DFT results

Compound & Space group & Case & Method & Computed band gap [eV] \\
\hline
Mg3SSe2 & Immm & (100) surface, 9.5 Å film & HSEsol & 1.85 \\
LiBa2AgP2 & P-6m2 & (11-20) surface, 8.9 Å film & r²SCAN+D3(BJ)-ATM+SOC & 0.99 \\
TaNbCN(11$\bar{2}$0) & P3m1 & 6.0 Å film & rev-vdW-DF2 & 0.00 \\
AgCuAl$_3$(110) & I4mm & 4.0 Å film & DFT-HSE06 & 0.00 \\
Ru2Co2NiAl5 & R-3m & (11-20) surface, 8.2 Å film & DFT-HSE06 & 0.00 \\
WRu$_3$Al$_2$ & P4/mmm & - & DFT-HSE06 & 0.00 \\
Pb$_4$SnSTe$_4$ & Cm & - & DFT-PBEsol & 0.37 \\
TaWSe$_4$ & Pmma & - & MS-B86bl & 0.00 \\
CoFePd$_3$Ni$_3$ & P4mm & - & LAK & 0.00 \\
Te$_2$As$_2$S & P$\bar{1}$ & atomically thin sheet, 2 layers & r²SCAN+D3(BJ)-ATM & 0.39 \\
MnCu$_4$S$_5$(100) & I$\bar{4}$ & 4.0 Å film & DFT-PBEsol & 0.00 \\
CaGaAl$_2$ & Pnma & - & DFT-HSE06 & 0.00 \\
TiMo2SiC4 & P3m1 & - & EV93 & 0.00 \\
TiZr2TaSe8 & P2/m & - & HSE06+D3(BJ) & 0.00 \\
Ni$_5$Cu(110) & P4/mmm & 3.5 Å film & DFT-HSE06 & 0.00 \\
Ca$_2$H$_3$Cl & P$\bar{3}$m1 & - & GLLB-SC & 3.88 \\
MgHgPb2P4 & I-4 & - & DFT-HSE06 & 0.32 \\
La4GeSb & P21/m & (100) surface, 12.2 Å film & DFT-HSE06 & 0.00 \\
Mg$_5$BeS$_3$Te$_3$ & Cm & - & DFT-PBEsol & 2.13 \\
CoPt2Ni2Si4 & P3m1 & - & DFT-HSE06 & 0.00 \\
Al$_2$GeSe & I$\bar{4}$2d & - & DFT-HSE06 & 1.84 \\
TiNb$_4$ & I4/m & - & DFT-HSE06 & 0.00 \\
LaPdAuIn & R3m & - & DFT-HSE06 & 0.00 \\
Ag$_2$SiTe$_3$ & Cmc2$_1$ & - & PBE0 & 1.97 \\
Hf$_2$CrIr & P4/mmm & - & DFT-r2SCAN & 0.00 \\
CrRh$_2$Te$_4$(110) & C2/m & 11.3 Å film & HISS & 0.00 \\
MnRuIn$_2$Sn$_2$ & P42$_1$2 & - & BEEF-vdW & 0.00 \\
ScHf$_2$Zn$_9$(100) & C2/m & 12.5 Å film & MS0 & 0.00 \\
Y$_2$Cu$_2$O$_5$(010) & C2/m & 7.8 Å film & HISS & 0.56 \\
MnCoPtAl & F$\bar{4}$3m & - & PBEsol+DMFT & 0.00 \\
La2PbI2 & R-3m & sheet, 2 layers & HSEsol & 0.56 \\
KAsF6 & R-3m & - & rVV10 & 5.36 \\